Simulation summary

Task: estimate the DFT-r2SCAN result for Rh8Au (I4/mmm) ((001) biaxial strain, ε = -1%).
Answer: cell volume per atom 14 Å^3/atom

Task: estimate the r2SCANh result for La2PbTiO6 (R3).
Answer: computed Eg 3.5 eV